Simulation summary

B2GP-PLYP-D3(BJ)//ωB97X-D3(BJ) gives the gas-phase dissociation n-C3F7I → CF3CFCF2I + F (parent molecule: heptafluoro-1-iodopropane) (remark: not checked against measurements) a bond dissociation energy at 0 K of 4.79 eV. r²SCAN+rVV10 predicts that a slab model of the orthorhombic Pbcn HfO2 (110) surface (free-standing, 4 cation layers) (indices based on a 4.9 × 5.7 × 5.2 Å unit cell, bare surfaces) (remark: not checked against measurements) has a mean bond length in cation layer 1 (counted from the surface, mean of both faces) of 2.054 Å and a mean bond length in cation layer 2 (counted from the surface, mean of both faces) of 2.079 Å. transition-state theory on r²SCAN+rVV10 predicts that MoOCl4 adsorbed on a full inhibitor layer of butylphosphonic acid (bound by BuPO3H2 + OH* → PC4H10O3* + H2O; 3.4 per nm²) on amorphous SiO2 with 4.1 OH per nm² (1.45 nm² cell, gas at 10 Pa) (remark: not checked against measurements; one patch of a glass that a learned potential made; the slab has a lower form; with estimated vibrations) has a log10 of the equilibrium fractional coverage by the intact molecule, ignoring reactions (400 °C) of -7.8. DD-RSH-CAM gives copper on the cadmium site (CuCd) in cubic cadmium(II) telluride (remark: spin-orbit coupling matters here, and is left out; less sure for a partly filled d or f shell; this method missed its lab check) a transition level above valence band (0/-1) of 0.76 eV and a transition level below conduction band (0/-1) of 1.21 eV. Experimentally, CdTe (F-43m) has a defect level above the valence band of 0.15 eV (for Cu, acceptor, photoluminescence). ωB97M-V//ωB97X-D3(BJ) gives the reactant complex of the gas-phase reaction Al(CH3)3 + cyclo[NHSiH2NHSiH2] → Al(cyclo[NSiH2NHSiH2])(CH3)2 + CH4 (singlet; second reactant: a molecular model of a silazane ring of two Si; surface modeled: silicon nitride) (remark: not checked against measurements; a structure keeps a stray imaginary mode) an enthalpy at 298 K relative to the separated reactants of -86.1 kJ/mol. r²SCAN + a Boltzmann size-effect model predicts that SrAg2Si2 in I4/mmm ((110) top surface, current along [1-11], single crystal with fully diffuse surfaces) (remark: not checked against measurements; its bulk resistivity comes from a calculation that missed its lab check) has a thin-film resistivity at 295 K (5 nm thick) of 20.9 μΩ cm, a thin-film resistivity at 295 K (10 nm thick) of 15.0 μΩ cm and a thin-film resistivity at 295 K (20 nm thick) of 11.8 μΩ cm. transition-state theory on optB88-vdW//r²SCAN+rVV10 predicts that PH3 adsorbed on amorphous Si2N2O slab bearing NH2 (1.7 nm⁻²), OH (3.4 nm⁻²) and NH (3.4 nm⁻²) (at a gas pressure of 10 Pa, in a 1.18 nm² simulation cell) (remark: not checked against measurements; one patch of a glass that a learned potential made; the slab has a lower form) has a log10 of the equilibrium fractional coverage by the intact molecule, ignoring reactions (250 °C) of -7.2. optB88-vdW//rev-vdW-DF2 gives surface decomposition of AlF2* to AlF* + F* on the Al termination of Al3Ti(110) (remark: the same calculation in rev-vdW-DF2 missed its lab check) an activation barrier from the adsorbed reactant of 0.60 eV.